Calculations on Ru substituting for Al at the coincidence interface of NiAl(110) with Ru(0001) (one solute atom per 0.93 nm², matched at 8:15 surface cells, rotated by 30°, Ru strained by -0.2% and -2.2%) with RPBE (remark: not checked against measurements; an idealized interface, with no sites tried inside the Ru) yield a lowest segregation energy, referenced to a substitutional site in bulk NiAl (negative values favour segregation) of -0.25 eV.
Calculations on Ta on the Al sublattice at the Σ9 (221)[1-10] symmetric tilt GB of CsCl-ordered NiAl (Γ = 1/0.74 atoms/nm²) with RPBE (remark: not checked against measurements) yield a lowest segregation energy, referenced to a substitutional site in bulk NiAl (negative values favour segregation) of -0.64 eV.
With r2SCAN, we obtain for Si substituting for Ni at the coincidence interface of NiAl(110) with bcc Ta(110) (substituting on the most compressed Ni site, one solute atom per 0.70 nm², matched at 2:3 surface cells, rotated by 0°, Ta strained by 0.1% and 0.1%) (remark: not checked against measurements; an idealized interface, with no sites tried inside the Ta; a lower, rearranged form isn't counted) a solute segregation energy, referenced to a substitutional site in bulk NiAl (negative values favour segregation) of 0.02 eV.
Calculations on Cu substituted at Ni sites of the NiAl(110)/wurtzite AlN(000-1) coincidence interface, N-terminated on the AlN side (solute occupying the most open Ni site, one per 0.93 nm², surface cells matched 8:11, rotated by 12.4°, AlN strained 3.7% and -2.7%) with r2SCAN (remark: not checked against measurements; an idealized interface, with no sites tried inside the AlN) yield a solute segregation energy, referenced to a substitutional site in bulk NiAl (negative values favour segregation) of -0.56 eV.